We ran LAK on r2SCAN geometries on a Ga atom (bonded to 5 O; 2.62 Å from the defect) at interstitial H (charge -1; as H on metal; nearest metals Ga at 1.6 Å, Zn at 2.0 Å, Ga at 2.6 Å, Zn at 3.1 Å and In at 3.2 Å) in a-InGaZnO4 at a low density of 5.53 g/cm³ (remark: such values missed their lab check; a learned potential made the glass; usually not the lowest form at this charge) and found that its ⁷¹Ga C_Q is 19.8 MHz.